DFT-PBEsol gives MgYPd5AsP (P4mm) an atomic volume of 16 Å³/atom.

DFT-PBEsol gives AcBLi₂S₄ (I4̄2m) an atomic volume of 18 Å³/atom.